First-principles data

[r²SCAN] Al at the coincidence boundary between Mo (110) and Ru (0001), one solute atom per 1.05 nm², matched at 15:16 surface cells, rotated by 24.7°, Ru strained by 3% and 0.9% (remark: this method missed its lab check; an idealized interface, with no sites tried inside the Ru): Rice-Wang change in work of separation per solute atom, solute on the Ru fracture surface (negative if embrittling) = 0.15 eV, ΔW_sep per unit area, solute staying with the Ru slab on separation = 0.02 J/m^2
[PBEsol] NiAl (CsCl prototype), Σ5 (310)[001] symmetric tilt GB, S on Al site, one solute atom per 0.78 nm² (remark: not checked against measurements; a lower, rearranged form isn't counted): Rice-Wang ΔW_sep per solute, most favorable free-surface site on either side of the fracture (< 0 embrittling) = -1.11 eV
[RPBE] As_Si at the (211) twin boundary in C11b WSi2, one solute atom per 0.85 nm² (remark: not checked against measurements): Δ(2γ_int) per solute atom in the Rice-Wang model, solute in the as-cleaved position (negative = embrittling) = -0.32 eV
[r²SCAN] Zr at the Σ3 (111)[1-10] symmetric tilt grain boundary in fcc Cu, one solute atom per 0.66 nm² (remark: only its sign was checked against measurements): Rice-Wang ΔW_sep per solute, most favorable free-surface site on either side of the fracture (< 0 embrittling) = -0.42 eV, ΔW_sep per unit area with the solute on its preferred fracture surface, at the most stable site = -0.10 J/m^2
[r²SCAN] Cl at the Σ9 symmetric tilt boundary with GB plane (221) and tilt axis [1-10] in bcc Mo, one solute atom per 0.89 nm² (remark: only its sign was checked against measurements): Rice-Wang ΔW_sep per solute, most favorable free-surface site on either side of the fracture (< 0 embrittling) = -4.25 eV, ΔW_sep per unit area with the solute on its preferred fracture surface, at the most stable site = -0.76 J/m^2
[RPBE] Ag substituting for Si at the Σ11 (113)[1-10] symmetric tilt grain boundary in fluorite CoSi2, one solute atom per 0.94 nm² (remark: not checked against measurements; the fracture surfaces are metastable): Rice-Wang ΔW_sep per solute, most favorable free-surface site on either side of the fracture (< 0 embrittling) = -0.72 eV
[PBEsol] Th at the Σ7 (321)[-111] symmetric tilt grain boundary in fcc Ir, one solute atom per 0.83 nm² (remark: only its sign in r2SCAN was checked against measurements): Δ(2γ_int) per solute atom in the Rice-Wang model, solute in the as-cleaved position (negative = embrittling) = -2.65 eV
[r²SCAN] S substituting for Ni at the NiAl(110)/Si-terminated 3C-SiC(111) coincidence interface, one solute atom per 1.16 nm², matched at 10:14 surface cells, rotated by 10.9°, SiC strained by 1.4% and -0.6% (remark: this method missed its lab check; an idealized interface, with no sites tried inside the SiC): change in ideal work of separation per segregant atom, Rice-Wang thermodynamic model, segregant on the NiAl fracture surface (negative if embrittling) = -1.08 eV, W_sep(segregated) − W_sep(clean) per unit area, solute on the NiAl fracture surface = -0.15 J/m^2
[PBEsol] interstitial N at the NiAl(110)/O-terminated α-quartz SiO2(0001) interface, one solute atom per 1.74 nm², matched at 15:8 surface cells, rotated by 30°, SiO2 strained by 2.9% and 0.8% (remark: the same calculation in r2SCAN missed its lab check; an idealized interface, with no sites tried inside the SiO2; the partner has distorted; the fracture surfaces are metastable; the conductor would break within itself first; the bare oxygen-rich face may have a lower form): change in ideal work of separation per segregant atom, Rice-Wang thermodynamic model, segregant on the NiAl fracture surface (negative if embrittling) = -0.12 eV
[PBEsol] Si at the coincidence interface of Mo(110) with N-terminated wurtzite AlN(000-1), one solute atom per 0.84 nm², matched at 6:5 surface cells, rotated by 19.5°, AlN strained by 1.4% and -0.6% (remark: the same calculation in r2SCAN missed its lab check; an idealized interface, with no sites tried inside the AlN): Rice-Wang change in work of separation per solute atom, solute on the Mo fracture surface (negative if embrittling) = -0.72 eV
[PBEsol] Zn at the symmetric [1-100] tilt grain boundary with (11-21) boundary plane in hcp Ru, one solute atom per 0.84 nm² (remark: only its sign in r2SCAN was checked against measurements): Δ(2γ_int) per solute atom in the Rice-Wang model, solute in the as-cleaved position (negative = embrittling) = -1.37 eV
[r²SCAN] Σ3 (112)[1-10] symmetric tilt CSL boundary in CsCl-type RuAl with Al substituted by Ta, one solute atom per 0.87 nm² (remark: not checked against measurements; the host has moments that may be an artifact): Rice-Wang ΔW_sep per solute, most favorable free-surface site on either side of the fracture (< 0 embrittling) = 0.13 eV, ΔW_sep per unit area with the solute on its preferred fracture surface, at the most stable site = 0.02 J/m^2, energy to transfer the solute from a substitutional site in bulk RuAl to its most stable site on either fracture surface = 0.00 eV
[PBEsol] Tl at the Σ5 symmetric tilt grain boundary on the (310) plane with [001] tilt axis in fcc Au, one solute atom per 0.54 nm² (remark: only its sign in r2SCAN was checked against measurements): Rice-Wang ΔW_sep per solute, most favorable free-surface site on either side of the fracture (< 0 embrittling) = -0.64 eV
[PBEsol] Cu substituting for Co at the coincidence interface of Si-terminated CoSi2(111) with Ta-terminated WC-type TaN(0001), one solute atom per 0.86 nm², matched at 7:12 surface cells, rotated by 10.9°, TaN strained by -2.2% and -2.2% (remark: the same calculation in r2SCAN missed its lab check; an idealized interface, with no sites tried inside the TaN; the conductor would break within itself first): change in ideal work of separation per segregant atom, Rice-Wang thermodynamic model, segregant on the CoSi2 fracture surface (negative if embrittling) = -0.59 eV
[PBEsol] Si at the coincidence interface of Rh(111) with Si-terminated 3C-SiC(111), one solute atom per 0.75 nm², matched at 4:3 surface cells, rotated by 30°, SiC strained by 0.7% and 0.7% (remark: the same calculation in r2SCAN missed its lab check; an idealized interface, with no sites tried inside the SiC; the conductor would break within itself first): Rice-Wang change in work of separation per solute atom, solute on the Rh fracture surface (negative if embrittling) = -0.66 eV
[r²SCAN] interfacial W in the Mo(110)/Ta-TaN(0001) coincidence interface (Ta-terminated TaN, WC structure type), one solute atom per 1.05 nm², matched at 15:14 surface cells, rotated by 0.4°, TaN strained by 1.4% and -0.7% (remark: this method missed its lab check; an idealized interface, with no sites tried inside the TaN; the host has moments that may be an artifact): Rice-Wang change in work of separation per solute atom, solute on the Mo fracture surface (negative if embrittling) = 0.02 eV, ΔW_sep per unit area, solute staying with the Mo slab on separation = 0.00 J/m^2